First-principles data

formula  space group  method  remark  magnetic moment [μB/atom]
Ti-Be-Zn compound Ti5Be4Zn  P4/mmm  r2SCAN  -  0.00
Sc-Rh-In compound Sc3Rh5In2  R-3m  r2SCAN  -  0.00
iron aluminum oxide Fe5Al3O12  P1  PBE  -  0.75
AlCrO4H2  P-3m1  r²SCAN+rVV10  -  0.00
RbRhF4  C2/c  r2SCAN  -  0.00
potassium manganese bismuth arsenide KMn4BiAs2  P4mm  r²SCAN+rVV10  -  0.00
lutetium copper germanide LuCuGe  P63mc  r2SCAN  -  0.00
barium zinc fluoride Ba2ZnF6  Cmce  r2SCAN  -  0.00
LiMoO2  P-1  r2SCAN  -  0.00
strontium samarium aluminum oxide Sr2SmAlO5  Fmmm  HSE06  4f moments left out  0.00
cesium holmium zinc telluride CsHoZnTe3  Cmcm  PBE  4f moments left out  0.00
nickel gallium oxide NiGa2O4  Imma  r²SCAN+U  -  0.00
lithium aluminum chromium oxide Li2AlCrO4  R-3m  HSE06  -  0.00
La-Rh-In compound LaRhIn5  P4/mmm  PBE  -  0.00
gadolinium lutetium aluminum carbide GdLu2AlC  P4/mmm  r2SCAN  -  0.00
AgSbTe  Pnma  r²SCAN+rVV10  -  0.00
lead protactinium oxide Pb3Pa2O8  I4/mmm  r2SCAN  -  0.00
VOBr  R-3m  r²SCAN+rVV10  the magnetic order is undecided  0.67
Ti-Co-Ni compound Ti2CoNi  P4/mmm  r2SCAN  -  0.00
rubidium zirconium bromide Rb2ZrBr6  I4/m  r²SCAN+rVV10  -  0.00
Na4AuTeO6  C2/m  r2SCAN  -  0.00
Zr-Ni-Al compound ZrNi2Al3  P6/mmm  PBE  -  0.00
KNiZrF7  Cmcm  r²SCAN+U  the magnetic order is undecided  0.20
LiCu2F6  C2  r2SCAN  -  0.00